Simulation summary

Formula & Space group & Case & Method & Result \\
\hline
cubic SnCu$_{6}$O$_{8}$ & Fm$\bar{3}$m & neutral Sn interstitial, 30-atom host supercell & PBEsol+DMFT & largest lasting moment of a d shell in the paramagnet 0.810 μB; largest instantaneous moment of a d shell 0.954 μB \\
FeCoAl2 & P4/mmm & Zn substituting for Co, 1 in 8 & PBEsol+DMFT & largest lasting moment of a d shell in the paramagnet 0.429 μB; largest instantaneous moment of a d shell 1.685 μB \\
tetragonal Al$_{4}$Fe$_{3}$ & I4/mmm & (100) slab, slab thickness = 4.5 Å & PBEsol+DMFT & largest lasting moment of a d shell in the paramagnet 2.228 μB; largest instantaneous moment of a d shell 2.538 μB \\
1T-SnS$_{2}$ & - & Pd incorporated on the Sn sublattice, 1 out of 9 & PBEsol+DMFT & largest lasting moment of a d shell in the paramagnet 0.000 μB; largest instantaneous moment of a d shell 0.938 μB \\
Mg3MnN3 & Cmcm & C substituting for N (6-fold site), 1 in 12 & PBEsol+DMFT & largest lasting moment of a d shell in the paramagnet 2.161 μB; largest instantaneous moment of a d shell 2.581 μB \\
hexagonal PdCo$_{7}$ & P$\bar{6}$m2 & - & PBEsol+DMFT & largest lasting moment of a d shell in the paramagnet 0.948 μB; largest instantaneous moment of a d shell 1.675 μB \\
trigonal CuSrNaF$_{6}$ & P312 & neutral Ar at an interstitial site, 27-atom host supercell & PBEsol+DMFT & largest lasting moment of a d shell in the paramagnet 1.803 μB; largest instantaneous moment of a d shell 1.849 μB \\
tetragonal PtRu$_{3}$GeSi$_{3}$ & P4mm & - & PBEsol+DMFT & largest lasting moment of a d shell in the paramagnet 0.101 μB; largest instantaneous moment of a d shell 1.428 μB; mass enhancement of the quasiparticles 1.079 \\
tetragonal Ru$_{2}$CoIr$_{12}$ & I4/m & - & PBEsol+DMFT & largest lasting moment of a d shell in the paramagnet 0.520 μB; largest instantaneous moment of a d shell 1.582 μB; mass enhancement of the quasiparticles 1.157 \\
MnIr2Co & I-4m2 & (100) surface, 3.6 Å film & PBEsol+DMFT & largest lasting moment of a d shell in the paramagnet 3.968 μB; largest instantaneous moment of a d shell 4.058 μB \\
cubic Pt$_{7}$Co & Fm$\bar{3}$m & Ir incorporated on the Co sublattice, 1 out of 4 & PBEsol+DMFT & largest lasting moment of a d shell in the paramagnet 1.851 μB; largest instantaneous moment of a d shell 1.992 μB \\
SrNi2Ge2 & I4/mmm & (101) surface, 3.8 Å film & PBEsol+DMFT & largest lasting moment of a d shell in the paramagnet 0.048 μB; largest instantaneous moment of a d shell 0.983 μB; mass enhancement of the quasiparticles 1.122 \\
orthorhombic CrHf$_{2}$N$_{3}$ & Immm & - & PBEsol+DMFT & largest lasting moment of a d shell in the paramagnet 2.128 μB; largest instantaneous moment of a d shell 2.617 μB \\
CaCuAs & P31m & Ni substituting for Cu, 1 in 9 & PBEsol+DMFT & largest lasting moment of a d shell in the paramagnet 0.876 μB; largest instantaneous moment of a d shell 1.057 μB \\
cubic Ti$_{4}$N & Pm$\bar{3}$m & - & PBEsol+DMFT & largest lasting moment of a d shell in the paramagnet 0.344 μB; largest instantaneous moment of a d shell 1.711 μB; mass enhancement of the quasiparticles 1.261 \\
rocksalt ZrN & - & Cr incorporated on the Zr sublattice, dopant: Cr, 6.25% & PBEsol+DMFT & largest lasting moment of a d shell in the paramagnet 2.586 μB; largest instantaneous moment of a d shell 2.849 μB \\